| compound | space group | case | theory | remark | principal value of A(⁶⁹Ga) closest to zero [MHz] | gallium-69 hyperfine parameter along the principal axis of second-strongest coupling [MHz] | ⁶⁹Ga principal hyperfine coupling constant (largest in magnitude) [MHz] |
|---|---|---|---|---|---|---|---|
| wurtzite GaN | P63mc | Pb on Ga's site, charge 0, spin 1/2, about C3v symmetry, nucleus: Ga with 4 N at 1.92 to 1.96 Å, 3.96 Å from the atom with the most spin, mean of 6 alike | HSE06 hybrid DFT | the isotropic part lacks core polarization | -17.5 | -18.5 | -19.0 |
| beta-Ga$_2$O$_3$ | - | Cd-on-Ga substitution, charge 0, spin 1/2, on the Ga site with 6 O at a mean 2.00 Å, about C1 symmetry, nucleus: Ga with 4 O at 1.82 to 1.88 Å, 1.88 Å from the atom with the most spin | HSE06 hybrid DFT | the isotropic part lacks core polarization | -57.3 | -61.3 | -62.3 |